Compound & Space group & Method & Remark & Result & experiment \\
\hline
cadmium cyanamide & R-3m & PET-MAD, Reuss's bound at 300 K (on a structure that the potential relaxed and DFT didn't) & - & MLIP-predicted bulk modulus (Reuss average) at room temperature 80 GPa & - \\
LiOH·2H2O & Ama2 & r2SCAN+rVV10 & - & magnetization M 0.00 μ_B/atom & - \\
Pd2PtCu & P42/mmc & DFT-r2SCAN & the magnetic order is undecided & magnetization M 0.14 μ_B/atom & - \\
BiCdS2Br & C2/m & DFT-r2SCAN & - & formation energy from the elements -0.71 eV/atom & - \\
CsSc2Au2 & I4/mmm & DFT-PBE & - & mass density 5.83 g/cm^3; energy relative to the most stable decomposition products 371 meV atom⁻¹; cohesive energy (E_coh) 3.29 eV/atom; density of states at the Fermi energy 1.05 per eV per atom & - \\
RbLiHfTe3 & P21/m & r2SCAN+rVV10 & - & mass density 5.66 g/cm^3; cohesive energy (E_coh) 3.92 eV/atom & - \\
water & Cmc21 & DFT-PBE & - & calculated smallest valence-to-conduction band separation at the same k-point 5.73 eV & H2O (ice, P63/mmc): optical gap 7.4 eV (ultraviolet absorption edge) \\
LuNi2B2 & I4/mmm & DFT-r2SCAN & - & mass density 9.73 g/cm^3; energy relative to the most stable decomposition products 46 meV atom⁻¹; cohesive energy (E_coh) 5.75 eV/atom; density of states at the Fermi energy 0.62 per eV per atom & - \\